With DFT (r2SCAN), we obtain for neutral indium on the niobium site in a sheet of indium niobium oxide (InNbO3) (cell size N_atoms = 30) a vertical distance between the top and bottom atoms of 4.745 angstrom, a mean radial displacement of the defect's first coordination shell (positive outward) of 0.152 angstrom and a max. displacement of host atoms of 0.295 angstrom.

With DFT (r2SCAN), we obtain for neutral tellurium on the selenium site (site 2 of 5) in a sheet of In5GaTeSe5 (cell size N_atoms = 36) a vertical distance between the top and bottom atoms of 5.611 angstrom, a mean radial displacement of the defect's first coordination shell (positive outward) of 0.065 angstrom and a max. displacement of host atoms of 0.083 angstrom.